rutile titanium dioxide [#136], Co_Ti center, charge 0, spin 1/2, about C1 symmetry, nucleus: Co with 6 O at 1.85 to 1.91 Å, part of the defect and with the most spin / DD-PBE0 on HSE06 geometries (remark: transition-metal guests' couplings missed their lab check; a lower, rearranged state exists; the orbital term is left out, and may be large) / A_iso(⁵⁹Co) -115 MHz / axial part (A_∥ − A_iso)/2 of the ⁵⁹Co hyperfine coupling -123 MHz
carbon [#227], Co_C center, charge -2, spin 3/2, about Td symmetry, nucleus: Co with 4 C at 1.78 Å, part of the defect and with the most spin / hybrid DFT (HSE06) (remark: transition-metal guests' couplings missed their lab check; the orbital term is left out, and may be large) / A_iso(⁵⁹Co) -56.4 MHz / axial part (A_∥ − A_iso)/2 of the ⁵⁹Co hyperfine coupling 0.00 MHz
Si2N2O [Cmc21], Co on Si's site, charge -2, spin 3/2, about C1 symmetry, nucleus: Co with 1 O at 1.87 Å and 3 N at 1.95 to 1.96 Å, part of the defect and with the most spin / DD-PBE0 on HSE06 geometries (remark: transition-metal guests' couplings missed their lab check; the orbital term is left out, and may be large) / A_iso(⁵⁹Co) -136 MHz / axial part (A_∥ − A_iso)/2 of the ⁵⁹Co hyperfine coupling 22.9 MHz